transition-state theory on HSE06-D3(BJ)//r²SCAN+rVV10 run on methylated a-SiO2 (SiOCH model) with 2.8 Si-CH3 and 1.4 OH per nm², reaction O-H* + Ru(tmm)(CO)3 → O-Ru(CO)3(tmm·H)* (Ru(tmm)(CO)3 = tricarbonyl(trimethylenemethane)ruthenium) at a full inhibitor layer of HCOOH (bound by HCOOH + OH* → CHO2* + H2O; 1.4 per nm²), less one molecule per cell,, 1.45 nm² periodic slab, gas held at 10 Pa (remark: not checked against measurements; one patch of a glass that a learned potential made; the slab may have a lower form; with estimated vibrations) finished: log10 k_fwd (k_fwd in s⁻¹, adsorbed reactant) at 250 °C = -13.1
PBE0-D3(BJ)/SMD//B3LYP-D4 run on aqueous cleavage of the Si-O bond of Si(OH)F2-OSiH3 (a cluster model of SiO2) by water (helped by acetic acid), 3 added explicit waters, c(etchant) = 1 mol/L, along the associative path (remark: this method missed its lab check) finished: reactant-complex free energy at 25 °C, referenced to the free reactants = 11.2 kJ/mol, Gibbs energy of activation Δ‡G for TS1 measured from the isolated reactants (formation of the Si-O bond, 25 °C) = 36.5 kJ/mol, Gibbs energy change from the separated reactants to the first intermediate (adduct) at 25 °C = 17.7 kJ/mol, Gibbs energy ΔG at 25 °C of transition state 2 (2 hydrogen transfers) referenced to infinitely separated reactants = 28.1 kJ/mol, relative Gibbs energy of the adduct INT2 (25 °C, separated reactants as zero) = 27.4 kJ/mol, TS3 free energy referenced to the free reactants (H transfer, 25 °C) = 39.4 kJ/mol
a collision-limit estimate on CCSD(T)//PBE0-D3(BJ) run on gas-phase reaction SnMe(OMe)3 → Sn(OMe)3 + Me (remark: not checked against measurements) finished: log10 of the upper-bound first-order rate constant (s⁻¹) in the high-pressure limit at 200 °C = -13.5, log10 of the upper-bound first-order rate constant (s⁻¹) in the high-pressure limit at 300 °C = -7.9, log10 of the upper-bound first-order rate constant (s⁻¹) in the high-pressure limit at 400 °C = -4.0
r²SCAN on r²SCAN+rVV10 geometries run on Mo(110) (clean surface), intact adsorbed H2S, adsorbed at an areal density of 0.89/nm² (remark: at best metastable, as a reacted form is lower) finished: work function with the adsorbate present = 4.04 eV
r²SCAN-D4//ωB97X-D3(BJ) run on gas-phase dissociative ionization e⁻ + RhCp(chd) → RhCp⁺ + chd + 2 e⁻, chd: 1,3-cyclohexadiene (remark: not checked against measurements) finished: 0 K thermochemical limit for the reaction = 10.07 eV
r2SCAN meta-GGA run on amorphous In-Ga-Zn oxide (In:Ga:Zn = 1:2:1), O atom (neighbours Ga at 1.90 Å (which has 3 O), Ga at 1.91 Å (5 O), Zn at 2.09 Å (5 O), In at 2.28 Å (6 O); 2.95 Å from the defect) at an O vacancy (charge +1; the missing O was bonded to 2 Ga and 1 Zn; nearest metals Ga at 1.7 Å, Zn at 2.0 Å, Ga at 2.6 Å, Zn at 3.4 Å and Ga at 3.5 Å) (remark: not checked against measurements; a learned potential made the glass; this form is never the stable one in HSE06) finished: isotropic component of the ¹⁷O hyperfine tensor = -38.8 MHz, ¹⁷O hyperfine tensor eigenvalue closest to zero = -31.0 MHz, intermediate-magnitude principal component of the oxygen-17 hyperfine interaction = -31.1 MHz, largest-magnitude principal value of the ¹⁷O hyperfine tensor = -54.4 MHz
B3LYP-D4/C-PCM with no outer waters run on aqueous [Fe(NH2O)(H2O)5]²⁺, octahedral, sextet, ligand bound by 1 O on N; ligand, in any protonation state: hydroxylamine (remark: a ligand is largely a radical, so the oxidation state is only formal) finished: O-H bond distance (most positive H) = 0.972 Å, E_ZPE = 393.5 kJ/mol, coordination number of Fe = 6
r²SCAN ΔSCF on HSE06 geometries run on layer of (001)-oriented m-HfO2 with an amorphous SiO2 underlayer, O atom (bonded to 1 Si at 1.60 Å and 1 Hf at 1.96 Å with an angle of 131°; 5.5 Å from the defect's centre; 0.6 Å into the amorphous SiO2 from the interface) at interstitial H (charge -1; 0.8 Å into the amorphous SiO2 from the interface) in a stack (remark: atoms' shifts narrowly missed their lab check; one small model of the interface) finished: O 1s core-level shift relative to the same atom in the defect-free structure = -0.22 eV
DD-PBE0 on HSE06 geometries run on β-trisilicon tetranitride, hydrogen-titanium pair (H(i)–Ti(Si)), charge 0, spin 1/2, about Cs symmetry, nucleus: Si with 4 N at 1.73 to 1.74 Å, 4.64 Å from the atom with the most spin finished: Voronoi spin population of the atom = 0.001 electrons
HSE06//r²SCAN+rVV10 run on Si(111), with one H on each top Si atom, after replacing 7.8 H per nm² by Cl, removal of one surface atom as SiCl(g), 1.15 nm² cell (remark: not checked against measurements; an upper bound) finished: minimum removal energy over the sites sampled, any ligands coming from the surface = 6.06 eV
r2SCAN meta-GGA run on amorphous InGaZnO4 cooled from the melt at 270 K/ps, O atom (bonded to 3 In and 1 Ga at 1.90 to 2.56 Å), no defects, quench #2 (remark: such values missed their lab check; a learned potential made the glass) finished: C_Q (e²qQ/h) of ¹⁷O = 3.59 MHz, asymmetry parameter of the nuclear quadrupole interaction = 0.26
scalar-relativistic LDA run on an isolated pair of neutral V and Re atoms, lowest electronic state found, head-on collision, by centre-of-mass energy (remark: not checked against measurements; lacks spin-orbit coupling, which matters here) finished: distance of closest approach r_0 at E = 1 eV = 1.457 Å, distance of closest approach r_0 at E = 3 eV = 1.426 Å, distance of closest approach r_0 at E = 10 eV = 1.348 Å, distance of closest approach r_0 at E = 30 eV = 1.222 Å, distance of closest approach r_0 at E = 100 eV = 1.030 Å
scalar-relativistic r²SCAN run on an isolated pair of neutral Si and Fe atoms, lowest electronic state found, spin-unrestricted finished: number of unpaired electrons (n_α − n_β) at r = 0.5 Å = 2, number of unpaired electrons (n_α − n_β) at r = 0.6 Å = 2, number of unpaired electrons (n_α − n_β) at r = 0.7 Å = 2, number of unpaired electrons (n_α − n_β) at r = 0.8 Å = 2, number of unpaired electrons (n_α − n_β) at r = 0.9 Å = 2, number of unpaired electrons (n_α − n_β) at r = 1 Å = 0.00
DD-PBE0 on HSE06 geometries run on wurtzite ZnO (P63mc), Al on Zn's site next to a vacancy of Zn, charge +1, spin 1, about Cs symmetry, nucleus: Zn with 4 O at 1.94 to 2.00 Å, 2.0 Å from the atom with the most spin, mean of 2 alike, the lower in isotropic coupling's size of 2 such finished: eQV_zz/h (⁶⁷Zn) = 16.6 MHz, Voronoi spin population of the atom = 0.006 electrons
r²SCAN+rVV10 run on O-deficient orthorhombic Pca2_1 HfO2 with uncompensated vacancies on 3.12% of the O sites, fully relaxed Hf32O62 supercell, single-domain, x_1 along the long axis and x_3 along P, with P referenced to fluorite finished: frozen-ion piezoelectric constant e33 = 0.62 C m⁻², e33 (internal-strain contribution) = -2.27 C m⁻², clamped-ion elastic constant C33 = 438 GPa
r2SCAN meta-GGA run on tetragonal (P42/nmc) Hf0.5Zr0.5O2 with uncompensated vacancies on 3.12% of the O sites, clamped to the polar phase's (111) plane at -2% biaxial strain, in its own lowest orientation, one quasi-random Hf16Zr16O62 cell (remark: not checked against measurements; the tetragonal cell is distorted, and is tetragonal only on average) finished: mean optical dielectric constant = 5.20
rev-vdW-DF2 run on EtOH adsorbed on bare NiAl(110), undissociated, 1.08 molecules/nm² finished: shortest O-Al bond length between adsorbate and surface = 2.01 Å
scalar-relativistic r²SCAN run on an isolated pair of neutral Kr and Cd atoms, lowest electronic state found, positive if the Cd end is positive finished: electric dipole moment at an internuclear distance of 0.3 Å = 2.09 D, electric dipole moment at an internuclear distance of 0.35 Å = -0.84 D, electric dipole moment at an internuclear distance of 0.4 Å = 2.06 D, electric dipole moment at an internuclear distance of 0.45 Å = 2.15 D, electric dipole moment at an internuclear distance of 0.5 Å = -2.82 D, electric dipole moment at an internuclear distance of 0.6 Å = -2.54 D
harmonic transition-state theory on rev-vdW-DF2 run on cyclo[CH(SiI)CHCHCHCH]* → C5H5* + SiI* on the Si-terminated IrSi(011) surface (b < a < c) (remark: this method missed its lab check on barriers; an adsorbate has partly split; no saddle, as the path falls straight to the products; further bonds break past the saddle) finished: log10 of the reverse rate constant in s⁻¹ at 300 °C, per site at unit coverages = 12.7
ωB97M-V//PBE0-D3(BJ) run on gas-phase reaction AlH2Et → AlH + C2H6 (remark: not checked against measurements) finished: ΔH_rxn at 298 K = 98.8 kJ/mol, Gibbs free energy of reaction at 298 K and 1 bar = 66 kJ/mol, Gibbs free energy of reaction at 500 K and 1 bar = 43 kJ/mol, Gibbs free energy of reaction at 700 K and 1 bar = 21 kJ/mol
HSE06 ΔSCF on r²SCAN geometries run on C (Fd-3m), Si on C's site next to interstitial H, charge +1, atom: C with 3 C at 1.52 Å and 1 Si at 1.72 Å, 1.7 Å from the defect (remark: such values missed their lab check) finished: C 1s core-level binding energy shift from the defect-free crystal = -0.57 eV
PBEsol + Landauer transport run on N-terminated rock-salt TaN(111)/fcc Ir(111) interface, stacking from bottom to top, 3:4 coincidence cell, strain ≤ 0.5%, close-packed rows rotated by 30° from one crystal to the next (remark: the same calculation in r2SCAN missed its lab check on sharp joins of pure metals; an idealized interface) finished: specific resistance = 1.73 fΩ m², average reflection probability for electrons incident from the lower TaN = 74.0 %, mean probability of electron backscattering into the upper Ir for incidence from that side = 77.1 %, G/A (Landauer) = 0.4368 ×10¹⁵ S/m²
r2SCAN meta-GGA run on β-gallium sesquioxide (C2/m), carbon replacing oxygen (C(O)), charge state +4, 4-fold coordinated Ga site and 3-fold coordinated O site, C1 symmetry (remark: further local modes may be missing) finished: mean bond length d_C–O from the defect C to its 3 nearest O atoms (80-atom host supercell, 1×1×1 k-mesh) = 1.289 Å, net integrated spin magnetization = 0 Bohr magnetons
a mean-field microkinetic model on r²SCAN+rVV10//rev-vdW-DF2 (worse than guessing on published processes) run on ABC-type thermal ALD of Al3Ta (A = Ta(CH3O)5, B = Al(N(CH3)2)3, C = H2) on Al3Ta(110) with Al termination, doses: 10 Pa for 2 s then 100 Pa for 10 s then 100 Pa for 10 s, with 5 s purges (remark: this model missed its lab check; the model has no sink for the precursor's carbon, so any that stays limits growth; saturation is unsure, as dense layers rebuild the surface; no growth of Al3Ta, with solid AlN favoured; that may be false, as this functional puts deposition too far uphill; the co-reactant alone keeps depositing its own metal; not yet steady) finished: net areal density of Al atoms added per cycle at 300 °C = -0.054 atoms/nm², net areal density of Ta atoms added per cycle at 300 °C = 0.027 atoms/nm², net areal density of Al atoms added per cycle at 400 °C = 0.00 atoms/nm², net areal density of Ta atoms added per cycle at 400 °C = 0.00 atoms/nm²